Computed values

r²SCAN run on MgCuBi (P63mc, hexagonal) finished: C_abs/V of a small sphere in water (400–700 nm) = 9.1 μm²/μm³, C_abs/V of a small sphere in water (700–1350 nm) = 2.3 μm²/μm³
r2SCAN+U run on BaLaNiO4 (I4mm, tetragonal) finished: C_abs/V of a small sphere in water (400–700 nm) = 9.6 μm²/μm³, C_abs/V of a small sphere in water (700–1350 nm) = 14 μm²/μm³
r²SCAN run on Zr2BiP (P63/mmc, hexagonal) finished: C_abs/V of a small sphere in water (400–700 nm) = 12 μm²/μm³, C_abs/V of a small sphere in water (700–1350 nm) = 5.5 μm²/μm³
r²SCAN run on CaMg4Pd15 (P4/mmm) finished: C_abs/V of a small sphere in water (400–700 nm) = 18 μm²/μm³, C_abs/V of a small sphere in water (700–1350 nm) = 5.6 μm²/μm³
r2SCAN+rVV10 run on Y5AsTe4 (I4/mmm, tetragonal) finished: C_abs/V of a small sphere in water (400–700 nm) = 14 μm²/μm³, C_abs/V of a small sphere in water (700–1350 nm) = 17 μm²/μm³
r²SCAN run on PuGa (Immm, orthorhombic) finished: C_abs/V of a small sphere in water (400–700 nm) = 15 μm²/μm³, C_abs/V of a small sphere in water (700–1350 nm) = 4.3 μm²/μm³
r²SCAN run on Ti2Co2Zn (P4/mbm) finished: C_abs/V of a small sphere in water (400–700 nm) = 11 μm²/μm³, C_abs/V of a small sphere in water (700–1350 nm) = 4.6 μm²/μm³
r²SCAN run on CaCu6As4 (I4/mmm, tetragonal) finished: C_abs/V of a small sphere in water (400–700 nm) = 17 μm²/μm³, C_abs/V of a small sphere in water (700–1350 nm) = 11 μm²/μm³
r²SCAN run on Sc3Ru2RhAl3 (P-62m, hexagonal) finished: C_abs/V of a small sphere in water (400–700 nm) = 13 μm²/μm³, C_abs/V of a small sphere in water (700–1350 nm) = 4.4 μm²/μm³
r²SCAN run on HfAgGa (P-6m2, hexagonal) finished: C_abs/V of a small sphere in water (400–700 nm) = 15 μm²/μm³, C_abs/V of a small sphere in water (700–1350 nm) = 4.6 μm²/μm³
r²SCAN run on ZrTaCo2Ir2Zn2 (P-4m2, tetragonal) finished: C_abs/V of a small sphere in water (400–700 nm) = 10 μm²/μm³, C_abs/V of a small sphere in water (700–1350 nm) = 5.3 μm²/μm³
r²SCAN run on Yb3Zn11 (Immm, orthorhombic) finished: C_abs/V of a small sphere in water (400–700 nm) = 15 μm²/μm³, C_abs/V of a small sphere in water (700–1350 nm) = 3.6 μm²/μm³
r²SCAN run on MgCu2Zn6 (Immm, orthorhombic) finished: C_abs/V of a small sphere in water (400–700 nm) = 10 μm²/μm³, C_abs/V of a small sphere in water (700–1350 nm) = 3.0 μm²/μm³
r²SCAN run on orthorhombic TiNiSi (Pnma, orthorhombic) finished: C_abs/V of a small sphere in water (400–700 nm) = 14 μm²/μm³, C_abs/V of a small sphere in water (700–1350 nm) = 4.1 μm²/μm³
r²SCAN run on Pt12Ga3Sn (P4/mmm, tetragonal) finished: C_abs/V of a small sphere in water (400–700 nm) = 9.2 μm²/μm³, C_abs/V of a small sphere in water (700–1350 nm) = 2.3 μm²/μm³
r²SCAN run on HfZr2TiN4 (P2/m, monoclinic) finished: C_abs/V of a small sphere in water (400–700 nm) = 59 μm²/μm³, C_abs/V of a small sphere in water (700–1350 nm) = 1.3 μm²/μm³